Computed values

Within rVV10, an antimony dopant on a sulfur site (site 2 of 4) in W₃MoS₈ in P6̄m2, No. 187 (1 in 24) (remark: doubtful) is found to have a substitution energy of 2.9 eV.
The (010) facet of Li₂GaAlO₄ in C2/m, No. 12 (5.7 Å film) was studied in DFT-PBEsol, where its mean distance to the nearest neighbour equals 1.862 Å, its distance between the film's outermost nuclei equals 4.589 Å and its shortest distance between two atoms equals 1.752 Å.